DFT results

EAM (force field) predicts that Au2CoCuPd2 (Pm, no. 6) has a lowest optical phonon at the zone centre (negative if imaginary) of 62.66 cm⁻¹.